{"compound": "a-Al₂O₃ (7.2 F/nm²)", "system": "surface Al atom (bonded to 2 F and 2 O, and to O of the adsorbate; 1.2 Å below the adsorbate-free surface's top heavy atom) beside adsorbed atomic O, coverage 0.90 per nm²", "method": "r²SCAN ΔSCF on r²SCAN+rVV10 geometries", "remark": "its lab check passed, but had no case like this; one small patch, and a learned potential made the glass; the surface is metastable, as it has a lower form; its calibration, in a metal, may not carry over; a bond of the surface opens", "binding energy E_b of the aluminum 2p3/2 level with respect to the vacuum level of the surface without adsorbates (calibrated to one measured line) [eV]": 80.56}